ordered Mg0.5Hg0.5Se0.5S0.5 (No. 156) was studied in r2SCAN+rVV10, where its formation energy per atom equals -0.8 eV per atom. Within r2SCAN meta-GGA, Ti4AlC3 (No. 194) is found to have a line resistivity at 8 nm linewidth and 300 K (square cross-section, r2SCAN with any spin-orbit coupling correction) of 29.0 μΩ cm, a Drude relaxation time at room temperature (r2SCAN, with any spin-orbit correction) of 33.0 fs, a ρ_ph(77 K) from Ziman's formula (r2SCAN, with any SOC correction) of 0.98 μΩ cm, a r²SCAN intraband plasma frequency with spin-orbit coupling correction, if any of 2.98 eV, a temperature coefficient of the phonon-limited resistivity at room temperature (r2SCAN, with any spin-orbit correction) of 0.464 % per K and a maximum-to-minimum directional resistivity ratio from r2SCAN with any spin-orbit coupling correction of 4.60. Ba4ZrNb9O18 (No. 139) was studied in r2SCAN meta-GGA, where its ratio of the second-largest to the largest principal plasma energy equals 1, its total solar absorptance of a smooth, flat surface equals 65 %, its luminous transmittance in daylight (10 nm film) equals 48 %, its negative of the ratio of the real to the imaginary part of the permittivity at 633 nm equals 0.00, its power reflection coefficient at 633 nm equals 34 % and its reflectance contrast between polarisations at 633 nm equals 7 points. ordered W0.875Mo0.125Se2 (No. 187) was studied in r2SCAN+D4, where its formation energy per atom equals -0.6 eV per atom.